DFT results

tetragonal perovskite BaTiO₃ / MACE-MPA-0 (machine-learned potential) / E − E(Pm3̄m): -9.32 meV per atom
cubic PbZrO3 (Pm-3m), started as Pmmm / GGA-PBEsol / E − E(Pm3̄m): 0.00 meV per atom